Calculated properties

bare TiN(100) substrate compared with an amorphous Si₃N₄ substrate exposing 4.3 NH₂ and 4.3 NH sites per nm², initial uptake of bis(ethylcyclopentadienyl)ruthenium after the inhibitor 1,3-dimethylimidazol-2-ylidene (100 Pa; a layer with a one-molecule gap in each cell wherever it stays), precursor supplied at 10 Pa / transition-state theory on rev-vdW-DF2//r²SCAN+rVV10 (no better than guessing on published processes) (remark: this method missed its lab check on sticking probabilities; first steps on ideal surfaces, not a film's selectivity; one patch of a glass that a learned potential made; the limits are for a further step that takes 1 s or no time; the slab has a lower form; this approach missed its lab check on selectivity; uptake on Si3N4 is rough; uptake on TiN(100) is rough) / lower limit of log10 of the uptake rate on TiN(100) over that on Si3N4 (150 °C) 14.8 / upper limit of log10 of the uptake rate on TiN(100) over that on Si3N4 (150 °C) 18.7